Computed values

monoclinic ZrO2 (P21/c), Mo replacing Zr, charge 0, spin 1, about C1 symmetry, nucleus: Mo with 7 O at 2.02 to 2.21 Å, part of the defect and with the most spin by HSE06 (remark: not checked against measurements) -> CQ(⁹⁵Mo) -4.13 MHz, quadrupole asymmetry parameter 0.87